{"compound": "tetragonal LiAcOS", "space_group": "No. 129", "method": "DFT-r2SCAN", "average volume per atom [Å3/atom]": 19}
{"compound": "LaZnSbO", "space_group": "P4/nmm", "method": "DFT-r2SCAN", "ab-plane hole mass [m₀]": 0.25, "c-axis hole effective mass [m₀]": 1.8}